We ran DFT (PBE) on a neutral missing Mg atom in sellaite (magnesium difluoride) (24 atoms per supercell) and found that its average outward relaxation of the first-neighbor shell around the defect is 0.167 Å and its maximum host-atom displacement is 0.196 Å.
When GeNi2Si(010) [P2_1/m] (d_slab = 8.4 Å) is calculated with DFT (PBEsol), the WF is 4.74 eV.
We ran PET-OMat-S (machine-learned potential) on the (111) surface plane of vacancy-ordered double perovskite rubidium hexabromostannate(IV) (d_slab = 18.4 Å) and found that its specific surface energy is 0.03 J/m2.
We ran DFT (PBE) on neutral interstitial Ag in 3C-elemental silver (27-atom supercell, referenced to the pure elements) (remark: doubtful) and found that its formation energy E_f is 4.16 eV.
We ran rVV10 on a neutral Te vacancy (site 6 of 6) in SnGe2Sb2Te6 [Cm] (33-atom cell, from the pure elements) and found that its formation energy E_f is 1.95 eV.
When a Sb atom occupying a Se lattice site in manganese(II) selenide [R-3m] (1 out of 14) is calculated with rSCAN (remark: doubtful: it includes the strain energy of another functional's geometry), the substitutional energy is 2.90 eV.
When CoCu [P-6m2] is calculated with PET-OMat-S (machine-learned potential), the Voigt–Reuss–Hill shear modulus is 65.43 GPa, the Hill-averaged Young's modulus is 174.1 GPa, the elastic stiffness c11 is 290.5 GPa, the elastic stiffness c12 is 159.5 GPa, the elastic stiffness c13 is 88.21 GPa and the elastic stiffness c33 is 295.2 GPa.
We ran DFT (PBEsol) on Al2CS(11-20) [R3m] (d_slab = 6.9 Å) and found that its calculated energy band gap is 1.08 eV.
When ScZn2(001) [I4_1/amd] (d_slab = 17.7 Å) is calculated with DFT (PBE), the WF is 3.50 eV.
When a sheet of GaS [R-3m] (1 layer) is calculated with DFT (LDA), the conduction band minimum below the vacuum level is 4.13 eV.
We ran DFT (r2SCAN) on S substituting for Br in Li3Cl2Br [C2/m] (1 in 5) and found that its total spin magnetic moment of the cell is 1 μB and its maximum site-projected spin moment is 0.480 μB.
We ran PBE+D3(BJ) on CGe2O2 [I-4m2] and found that its effective mass of electrons is 0.28 mₑ.
When Bi3SbTe6 [Cm] is calculated with PBE+D3(BJ), the unit cell dimension a is 7.552 Å, the b lattice parameter is 4.360 Å and the length of lattice vector c is 20.21 Å.
We ran WC on Ge2N2O [Cmc2_1] (remark: doubtful: it includes the strain energy of another functional's geometry) and found that its formation enthalpy is -0.57 eV per atom.
When Sc3B5As4P4 [Pm] is calculated with DFT (PBEsol), the volumetric mass density is 4.069 g/cm^3, the average nearest-neighbor distance ⟨d_NN⟩ is 2.082 Å, the unit cell dimension a is 5.464 Å, the b lattice parameter is 3.225 Å, the length of lattice vector c is 14.39 Å and the conventional-cell β is 99.72 deg.
We ran revTPSS on Cu substituting for Ru in B2 AlRu [Pm-3m] (1 in 16) (remark: doubtful: it includes the strain energy of another functional's geometry) and found that its substitutional energy is 0.15 eV.
We ran MACE-MPA-0 (machine-learned potential) on MgZn3O4 [P3m1] and found that its formation enthalpy is -1.87 eV per atom.
We ran PBE+D3 on a Sn atom occupying an In lattice site in BInP2 [P-4m2] (1 out of 8) and found that its substitutional energy is 1.10 eV.
When neutral interstitial Zn in CdO2Zn [R3m] (28-atom supercell, referenced to the pure elements) is calculated with DFT (PBEsol), the formation energy E_f is 1.02 eV.
When a neutral missing In atom (site 3 of 4) in Al3BGaIn4N12Sc3 [P3] (24 atoms per supercell) is calculated with DFT (PBEsol), the total spin magnetic moment of the cell is 3.004 μB and the maximum site-projected spin moment is 0.547 μB.
When theta-aluminium oxide(100) (d_slab = 11.5 Å) is calculated with rSCAN, the valence band maximum below the vacuum level is 7.34 eV.
When GeO4Sn3 [P2_1] is calculated with DFT (LDA), the calculated minimum direct energy gap is 1.376 eV.
When gahnite (zinc aluminate) is calculated with DFT (PBE), the volumetric mass density is 4.454 g/cm^3, the average nearest-neighbor distance ⟨d_NN⟩ is 1.939 Å, the unit cell dimension a is 8.177 Å and the average distance between Zn and its 4 nearest neighbours is 1.975 Å. When it is measured, the density is 4.62 g/cm³ (gahnite, 298 K) and a = 8.085 Å (gahnite, spinel, 299 K, X-ray diffraction).
When an atomically thin sheet of HfS6TiZr [R3] (2 monolayers) is calculated with r2SCAN+D3(BJ), the average nearest-neighbor distance ⟨d_NN⟩ is 2.466 Å, the geometric thickness (center to center of the outermost atoms) is 8.674 Å and the mean interlayer distance is 5.822 Å.